Computed values

RuCl4* → RuCl3* + Cl* over Al-terminated RuAl(100) in the presence of 2.8 CH3CH(CH2)CH3 per nm², 1.07 nm² cell / rev-vdW-DF2 (remark: this method missed its lab check on clean surfaces' barriers) / transition-state energy referenced to the vapor-phase reactant: -5.11 eV / transition-state energy relative to that on the clean surface, both referenced to the gas phase: 1.20 eV
gaseous GaH(OH2), name: aquahydridogallium / binary-encounter-Bethe (BEB) theory on G0W0 levels//ωB97X-D3(BJ) (remark: not checked against measurements) / total ionization cross section at an incident electron energy of 8 eV: 0.132 Å² / total ionization cross section at an incident electron energy of 10 eV: 0.824 Å² / total ionization cross section at an incident electron energy of 12 eV: 1.42 Å² / total ionization cross section at an incident electron energy of 15 eV: 2.37 Å² / total ionization cross section at an incident electron energy of 20 eV: 3.74 Å² / total ionization cross section at an incident electron energy of 30 eV: 5.51 Å²
gas-phase dissociative ionization e⁻ + SbCl2(OiPr) → SbCl(OiPr)⁺ + Cl + 2 e⁻ / ωB97M-V//ωB97X-D3(BJ) (remark: not checked against measurements) / E$_{th}$ (thermochemical, 0 K): 11.01 eV
scandium in P6$_3$/mmc, No. 194, mode I cleavage on (0001), cut between atomic planes 2.59 Å apart / r2SCAN (remark: a lower, probably false magnetic state was set aside) / traction at a rigid opening displacement of 1.05 Å: 11.4 GPa / traction at a rigid opening displacement of 1.4 Å: 10.4 GPa / traction at a rigid opening displacement of 1.9 Å: 8.22 GPa / traction at a rigid opening displacement of 2.6 Å: 5.33 GPa / traction at a rigid opening displacement of 3.6 Å: 2.24 GPa
HfSiO4 in I41/amd, Co on Hf's site, net spin 4 μB at charge -1 and 3 μB at charge -2 / HSE06 (remark: a real capture probably passes through an excited state; from an extrapolated curve; such barriers missed their lab check, and real ones can be far lower) / hole capture barrier E$_b$ (classical, CCD, initial charge state q = -2): 0.77 eV
adsorbed CHC(O)CCHCHC on Pt(111) / optB88-vdW//rev-vdW-DF2 (remark: the same calculation in rev-vdW-DF2 missed its lab check) / formation energy referenced to gas-phase CH$_4$, H$_2$O and H$_2$: 7.30 eV
amorphous In-Ga oxide (In:Ga = 1:1), O atom (bonded to 2 In and 1 Ga; 3.19 Å from the defect) at an O vacancy (charge 0; the missing O was bonded to 3 In and 1 Ga; nearest metals In at 1.7 Å, In at 2.0 Å, In at 2.4 Å, Ga at 2.4 Å and Ga at 3.4 Å) / r2SCAN (remark: such values missed their lab check; a learned potential made the glass) / ¹⁷O C_Q: 4.10 MHz / quadrupole asymmetry parameter η: 0.35
loss of one H atom from adsorbed CCH$_2$CHCCCHCHC to the Ir(100) surface, leaving CCHCHCCCHCHC* and H* / optB88-vdW//rev-vdW-DF2 (remark: the same calculation in rev-vdW-DF2 missed its lab check) / energy barrier for the surface reaction from the adsorbed initial state: 0.87 eV
the reactant complex of the gas-phase ligand exchange Co(tmeda)Cl2 + Al(C2H5)3 → Co(tmeda)(C2H5)Cl + Al(C2H5)2Cl, quartet; tmeda: tetramethylethylenediamine / ωB97M-V//ωB97X-D3(BJ) (remark: not checked against measurements) / ΔH(298 K) relative to separated reactants: -82.2 kJ mol⁻¹
CHCCO adsorbed on Rh(100) / rev-vdW-DF2 / net charge of the adsorbed species by Bader analysis: -0.41 e / Δφ on adsorption at 1.16 nm² per adsorbate: 0.09 eV / highest-frequency harmonic mode of the adsorbate: 2985 1/cm
Si(100) (2×1) surface with two H per dimer, one on each dimer atom, reaction Si-H* + V(NMe2)4 → Si-V(NMe2)3* + HNMe2 (ligand exchange on a hydrogen-ended surface), 1.18 nm² cell / r2SCAN+rVV10 (remark: not checked against measurements; a lower path may exist) / activation energy from the adsorbed state: 0.76 eV / ΔE$_{TS}$ with reactants at infinite separation as reference: 0.11 eV / reverse reaction barrier relative to the adsorbed product state: 0.24 eV / energetic span of the reaction path, desorption included (largest rise from any state to a later one): 0.76 eV
zirconium orthosilicate in I4$_1$/amd, No. 141, F$_\text{O}$-N$_\text{O}$ associate, charge -1, spin 1/2, about Cs symmetry, nucleus: O with 1 Si at 1.61 Å and 2 Zr at 2.19 to 2.21 Å, 2.21 Å from the atom with the most spin, mean of 2 alike / PBEsol on HSE06 geometries (remark: this charge is never the stable one; the sign means little, as η is near 1) / ¹⁷O quadrupolar coupling constant C$_Q$: -2.43 MHz
ZrSe$_2$/CuBiP$_2$Se$_6$ heterostructure (monolayer on polar monolayer), √3×√3 on 1×1 cells, rotated by 30°, the polar layer strained to fit, the polar layer's dipole away from ZrSe2, which lies on its side without the Cu / HSE06 on r2SCAN+rVV10 geometries (remark: not checked against measurements) / computed electronic band gap: 1.2 eV
a-Si$_3$N$_4$ with 4.3 NH$_2$/nm² and 4.3 NH/nm², etch step (*N)2SiF2 + HF(g) + HF(g) → (*N)SiF3 + *NH + HF(g) (HF breaking the Si-N back bond, with a second HF as the proton's relay; once the site has reacted with 1 HF), at the Si that starts bonded to F at 1.59, F at 1.61, N at 1.73 and N at 1.75 Å, whose 1.73 Å bond breaks, 1.16 nm² cell / HSE06-D3(BJ)//r2SCAN+rVV10 (remark: not checked against measurements; its edge-sharing tetrahedra may be unusually reactive; one patch of a glass that a learned potential made; one site of one small amorphous model; the surface is metastable, as it has a lower form) / energy of reaction for infinitely separated reactants and products: -0.10 eV / energy change on forming the adsorbed products from the separated reactants: -0.83 eV
hafnium zirconate in Pc, No. 7, C$_\text{O}$-H$_\text{i}$ associate, on the O site with 2 Hf + 1 Zr neighbours at a mean 2.11 Å, net spin 1 μB at charge +2 and 0 μB at charge +1, in a metastable form at charge +1 / DD-r2SCAN (remark: it has rearranged away from the named sites; one charge is never the lowest (negative U)) / (+1/+2) thermodynamic transition level above the valence band edge: 2.77 eV / (+1/+2) thermodynamic transition level below the conduction band edge: 3.56 eV
amorphous Ga-Zn mixed oxide with a molar Ga-to-Zn ratio of 1:5, O atom (bonded to 1 Ga and 2 Zn; 2.91 Å from the defect) at an O vacancy holding one H (charge +1; as H on metal; the missing O was bonded to 1 Ga and 3 Zn; nearest metals Ga at 1.8 Å, Zn at 2.0 Å, Zn at 2.5 Å, Zn at 2.7 Å and Ga at 3.2 Å) / HSE06 on r2SCAN geometries (remark: such values missed their lab check; a learned potential made the glass) / ¹⁷O C_Q: 4.13 MHz
Al(CH$_2$CHCH$_2$)(C$_2$H$_5$)$_2$* → Al(CH$_2$CHCH$_2$)(C$_2$H$_5$)* + C$_2$H$_5$* on Al-terminated Ni$_2$Al$_3$(10-11) / rev-vdW-DF2 (remark: this method missed its lab check; the barrier may be too low, as DFT didn't follow the whole path) / energy barrier for the surface reaction from the adsorbed initial state: 0.26 eV / transition-state energy referenced to the vapor-phase reactant: -2.07 eV
zinc-blende gallium(III) phosphide in F-43m, No. 216, Co$_\text{i}$ migration, path: the lowest for long-range travel, charge +1 / HSE06 (remark: a rival form or path lies close; not checked against measurements) / volume of migration, defined as +∂E$_m$/∂p: 5.1 Å3 / rate of change of the diffusion barrier with equibiaxial tensile strain in the (001) plane, lowest value over orientations: -39 meV/% / dE_m/dε for in-plane biaxial strain, (001) plane (ε > 0 in tension, max. over orientations): -28 meV/% / smallest signed change in migration barrier per unit tensile strain over all orientations, uniaxial stress along [110]: -31 meV/% / upper limit over orientations of the slope of hopping barrier versus tensile strain, uniaxial loading along [110]: -8 meV/%
the reaction SiI2N(CH3)2* → SiIN(CH3)2* + I* on Si-terminated Mo5Si3(110) / harmonic transition-state theory on r2SCAN+rVV10//rev-vdW-DF2 (remark: the same calculation in rev-vdW-DF2 missed its lab check on barriers) / log10 of the rate constant of the forward reaction in s⁻¹ at 200 °C: 11.6 / log10 of the rate constant of the forward reaction in s⁻¹ at 300 °C: 11.8 / log10 of the rate constant of the forward reaction in s⁻¹ at 400 °C: 11.9 / log10 of the reverse rate coefficient in s⁻¹ per surface site at 300 °C, for unit coverages of the reacting species: 1.4
amorphous-phase In$_2$O$_3$, O atom (bonded to 3 In; 3.59 Å from the defect) at interstitial H (charge -1; as H on metal; nearest metals In at 1.7 Å, In at 3.1 Å, In at 3.1 Å, In at 3.2 Å and In at 3.5 Å) / LAK on r2SCAN geometries (remark: such values missed their lab check; a learned potential made the glass; usually not the lowest form at this charge; includes a lasting rearrangement of the glass) / ¹⁷O C_Q: 5.22 MHz
pristine (010) facet of Pnma NiSi (smallest lattice constant b), surface Ni atom (bonded to 4 Si, and to Ti of the adsorbate; 0.1 Å below the adsorbate-free surface's top heavy atom) beside intact adsorbed Ti(OMe)4, coverage 0.89 per nm² / RPBE ΔSCF on r2SCAN+rVV10 geometries (remark: its lab check passed, but had no case like this; the thin slab distorts; the surface is metastable, as it has a lower form; partly dissociated, with a bond stretched by over 18%; its calibration, in a metal, may not carry over) / E$_B$(Ni 2p3/2) (E$_F$ = 0, calibrated to one experimental line): 853.43 eV
reaction ZrF4* + Si* → ZrF3* + SiF* on Si-terminated ZrSi2(021) (axes c < a < b) / harmonic transition-state theory on rev-vdW-DF2 (remark: this method missed its lab check on barriers; the saddle is only one stage's, and another may be higher; DFT didn't follow the whole path) / log10 of the forward rate constant in s⁻¹ at 200 °C, per site at unit coverages: 6.6 / log10 of the forward rate constant in s⁻¹ at 300 °C, per site at unit coverages: 7.9 / log10 of the forward rate constant in s⁻¹ at 400 °C, per site at unit coverages: 8.9 / log10 of the reverse rate coefficient in s⁻¹ per surface site at 300 °C, for unit coverages of the reacting species: 5.7
gaseous GeMe3(OMe), name: methoxytrimethylgermane / binary-encounter-Bethe (BEB) theory on Hartree-Fock orbitals with an ωB97M-V threshold (remark: this method missed its lab check) / peak value of the total electron ionisation cross-section Q$_{ion}$: 16.2 Å²
amorphous Ga-Zn oxide (Ga:Zn = 1:1), O atom (bonded to 2 Ga and 2 Zn at 1.88 to 2.12 Å), defect-free, quenched sample 6 / r2SCAN (remark: such values missed their lab check; a learned potential made the glass) / ¹⁷O C_Q: 2.97 MHz / quadrupole asymmetry parameter η: 0.50